Simulation summary

crystal	system	method	remark	mean bond length from P to hydroxide [Å]	number of hydrogen bonds donated to the outer waters	number of hydrogen bonds accepted from the outer waters
aqueous [P(OH)4]⁺	tetrahedral, singlet	B3LYP-D4/C-PCM with 12 explicit outer waters	a structure keeps a stray imaginary mode; a species often fell apart among outer waters	1.544	4	1